## AlCl on Al-terminated Al3Ti(110)
optB88-vdW//rev-vdW-DF2 results
remark: the same calculation in rev-vdW-DF2 missed its lab check
adsorption energy (negative if bound): -1.98 eV
formation energy (against Al(s), HCl(g) and H2(g)): -1.78 eV

## F adatom on Co/Si-terminated CoSi(100)
rev-vdW-DF2 results
remark: this method missed its lab check
adsorption energy (negative if bound): -5.02 eV
formation energy (against HF(g) and H2(g)): -1.13 eV

## WCl5 adsorbed on hydroxylated monoclinic HfO2(-111), with 2.3 terminal OH and 2.3 bridging OH per nm², coverage 0.76 per nm², intact
r²SCAN+rVV10 results
remark: not checked against measurements; at best metastable, as a reacted form is lower in r2SCAN+rVV10; a bond of the surface opens
adsorption energy (negative if bound): -3.23 eV

## CH4 on Si(100)(2×1) with a single OH and a single H on each dimer, the OH groups aligned on one side of the row, molecularly adsorbed at 0.85 per nm²
r²SCAN+rVV10 results
remark: not checked against measurements
adsorption energy (negative if bound): -0.14 eV

## CO2/H:4H-SiC(0001), with each top-layer Si bonded to a single H, molecularly adsorbed at 1.02 per nm²
ωB97M-V//r²SCAN+rVV10 results
remark: not checked against measurements
adsorption energy (negative if bound): -0.15 eV

## HCl adsorbed on chlorinated α-Al2O3(0001), with 5.1 terminal Cl and 5.1 bridging OH per nm², coverage 0.73 per nm², intact
RPBE-D3//r²SCAN+rVV10 results
remark: not checked against measurements
adsorption energy (negative if bound): -0.08 eV

## HfCp(NMe2)3 adsorbed on β-Si3N4(0001) with 6.0 F and 6.0 NH per nm², molecularly adsorbed at 0.67 per nm²
RPBE-D3//r²SCAN+rVV10 results
remark: not checked against measurements
adsorption energy (negative if bound): -0.64 eV

## additional CO on Ru(0001) already covered with 7.9 CO/nm², supercell area of 1.02 nm²
optB88-vdW//rev-vdW-DF2 results
remark: the same calculation in rev-vdW-DF2 missed its lab check on clean surfaces
adsorption energy (negative if bound): -1.63 eV
change in adsorption energy from the clean surface (positive if weaker): 0.36 eV

## SiCl3OCH(CH3)2 adsorbate on (021)-oriented C49 TiSi2 terminated by its Si plane (lattice constants a < c < b)
optB88-vdW//rev-vdW-DF2 results
remark: the same calculation in rev-vdW-DF2 missed its lab check
adsorption energy (negative if bound): -0.70 eV
formation energy (against CH4(g), H2O(g), SiH4(g), HCl(g) and H2(g)): -2.13 eV

## Zr(NMe2)4 adsorbed on Ge(100)-(2×1), with one Cl on each dimer atom, molecularly adsorbed at 0.78 per nm²
HSE06-D3//r²SCAN+rVV10 results
remark: not checked against measurements; the gap nearly closes, so it's sensitive to the cell and method; at best metastable, as a reacted form is lower in r2SCAN+rVV10
adsorption energy (negative if bound): -0.66 eV

## SiI3OCH(CH2N(CH3)2)(CH3) adsorbed on Ni/Si-terminated NiSi(111)
r²SCAN+rVV10//rev-vdW-DF2 results
remark: the same calculation in rev-vdW-DF2 missed its lab check
adsorption energy (negative if bound): -1.99 eV
formation energy (against CH4(g), NH3(g), H2O(g), SiH4(g), HI(g) and H2(g)): 0.08 eV

## Al(CH3)3 on a clean Pd(111) slab, molecularly adsorbed at 0.95 per nm²
r²SCAN+rVV10 results
remark: this method missed its lab check; partly dissociated, with a bond stretched by over 18%; counts from the monomer, though the vapour can be largely dimers
adsorption energy (negative if bound): -2.38 eV

## SiF2 adsorption complex on an isolated two-dimensional MoS2 single layer, molecularly adsorbed at 0.72 per nm²
HSE06-D3//r²SCAN+rVV10 results
remark: not checked against measurements
adsorption energy (negative if bound): -0.51 eV

## Si(nPr)(OMe)3 adsorbed on amorphous Si2N2O with 1.7 NH2, 3.4 OH and 3.4 NH per nm², molecularly adsorbed at 0.85 per nm²
RPBE-D3//r²SCAN+rVV10 results
remark: not checked against measurements; one small patch, and a learned potential made the glass; the surface is metastable, as it has a lower form
adsorption energy (negative if bound): -0.90 eV

## SiF4 adsorbed on a free monolayer of WSe2, coverage 0.66 per nm², intact
RPBE-D3//r²SCAN+rVV10 results
remark: not checked against measurements
adsorption energy (negative if bound): -0.25 eV

## adsorbed Mo(CO)6 on the Si0.5Ge0.5(100)-2×1 surface with singly Cl-terminated dimers (one Cl per dimer atom), molecularly adsorbed at 0.82 per nm²
RPBE-D3//r²SCAN+rVV10 results
remark: not checked against measurements; one random arrangement of the alloy
adsorption energy (negative if bound): -0.29 eV